Computed values

* Na2SnBr4 (Cmmm): MS1 (remark: doubtful) harmonic average of the effective mass of holes over crystal directions 1.569 m₀
* TlCaSeBr (R3m, No. 160): r²SCAN harmonic average of the effective mass of holes over crystal directions 0.553 m₀
* LaZrTaO6 (lanthanum zirconium tantalum oxide) (P-31c, No. 163): r²SCAN (remark: doubtful) harmonic average of the effective mass of holes over crystal directions 1.943 m₀
* YScGaN3 (yttrium scandium gallium nitride) (P3m1, No. 156): GLLB-SC harmonic average of the effective mass of holes over crystal directions 0.697 m₀
* Cs2Sn2Br2Cl3I (Amm2): r²SCAN harmonic average of the effective mass of holes over crystal directions 0.168 m₀
* Pt2Ti2GeC (R3m, No. 160): DFT-LDA harmonic average of the effective mass of holes over crystal directions 0.547 m₀
* Be2SeTe (I-42d, No. 122): PBEsol+D3(BJ) harmonic average of the effective mass of holes over crystal directions 0.399 m₀
* half-Heusler PtHfGe: DFT-LDA harmonic average of the effective mass of holes over crystal directions 0.300 m₀
* Al4As3Sb (R3m, No. 160): MS-B86bl harmonic average of the effective mass of holes over crystal directions 0.279 m₀
* Mg3HgS4 (magnesium mercury sulfide) (Cmmm, No. 65): WC (remark: doubtful: the gap is so narrow that the bands may be inverted) harmonic average of the effective mass of holes over crystal directions 0.458 m₀
* NaTlS (P3m1): GGA-PBEsol harmonic average of the effective mass of holes over crystal directions 0.768 m₀, Hill shear modulus 8.18 GPa, Hill-averaged Young's modulus 21.32 GPa, c11 34.10 GPa, c12 12.16 GPa
* CaBaSiS4 (P21/m, No. 11): AM05 harmonic average of the effective mass of holes over crystal directions 0.962 m₀